First-principles data

Compound  Space group  Functional  Absorption of a small sphere in water (400 to 700 nm) [μm²/μm³]  Absorption of a small sphere in water (700 to 1350 nm) [μm²/μm³]
AlRu4Zr2Sc  R-3m, rhombohedral  r2SCAN meta-GGA  9.7  7.0
AlAgPdHf  F-43m, cubic  r2SCAN meta-GGA  17  5.3
IrFeTaTi  F-43m, cubic  r2SCAN meta-GGA  11  3.9
Al8Fe4Mg  I4/mmm, tetragonal  r2SCAN meta-GGA  14  5.5
Al2Ga3Ag6  R-3m, rhombohedral  r2SCAN meta-GGA  8.6  2.6
HgCaGe  P6_3mc, hexagonal  r2SCAN meta-GGA  8.7  2.1
Co2CaBP  I4mm, tetragonal  r2SCAN meta-GGA  20  5.9
CrNb2B2  P4/mbm, tetragonal  r2SCAN meta-GGA  11  3.8
ZrRh3Si2  C2/m  r2SCAN meta-GGA  14  4.6
Y3GeOS  P21/m  r2SCAN meta-GGA  19  8.7
Ga8Ag2Pd  C2/m, monoclinic  r2SCAN meta-GGA  8.5  2.4
PdNiSi2  P2_1/m, monoclinic  r2SCAN meta-GGA  13  7.4
Ir6WZr  P-6m2, hexagonal  r2SCAN meta-GGA  7.1  3.4
Ga2PdCo  P4/mmm, tetragonal  r2SCAN meta-GGA  17  9.7
Ga2Rh2SrB  P4/mmm, tetragonal  r2SCAN meta-GGA  17  6.8
GaCu2Y3  P-3m1, trigonal  r2SCAN meta-GGA  18  8.4
Ru6Zr5Hf  Immm, orthorhombic  r2SCAN meta-GGA  10  4.6
Eu3In2P4  Pnnm  r2SCAN+rVV10  5.7  5.2
Ga6PtY  P4/mmm, tetragonal  r2SCAN meta-GGA  12  4.3
Pt3TiY2Si4  P-4m2, tetragonal  r2SCAN meta-GGA  17  5.5
RuScY  P-62m, hexagonal  r2SCAN meta-GGA  11  4.3
CaScB2O6  R-3, rhombohedral  r2SCAN meta-GGA  4.5  11
Zn3Ag2Ba  P6/mmm, hexagonal  r2SCAN meta-GGA  21  3.8
GaMn2Ti5  I4/mmm, tetragonal  r2SCAN meta-GGA  10  3.4
Ba3Au2Bi2  C2/m  r2SCAN+rVV10  14  8.8
PaHSeI  R3m, rhombohedral  r2SCAN+rVV10  1.9  1.7
AlFeMn  P4/nmm, tetragonal  r2SCAN meta-GGA  18  5.4
Sc2ZrRh3  P4/mmm  r2SCAN meta-GGA  19  7.2
Y2NS  R3m, rhombohedral  r2SCAN meta-GGA  14  4.5
Pt2NiMg3  Cmmm, orthorhombic  r2SCAN meta-GGA  18  4.8
BiSnAs2  R-3m, rhombohedral  r2SCAN+rVV10  4.3  1.6
MoTaN  P4/nmm, tetragonal  r2SCAN meta-GGA  12  3.3